Computed values

We ran r2SCAN+rVV10 on GaN(0001) with a 3:4 F:top-layer Ga ratio, after substitution of 5.7 N nm⁻² by 3 F apiece (in-plane supercell area: 1.05 nm2) (remark: a rebuilt layer, which a real surface needn't reach; the polar slab has an unscreened field) and found that its N_broken (back bonds, per cell) is 3.
When a-Si3N4 with mixed NH2/NH termination (restructured, HF uptake of 3.4 molecules nm⁻²) (in-plane supercell area: 1.16 nm2) is calculated with r2SCAN+rVV10 (remark: a rebuilt layer, which a real surface needn't reach; one patch of a glass that a learned potential made; the starting surface has a lower form), the N_broken (back bonds, per cell) is 8.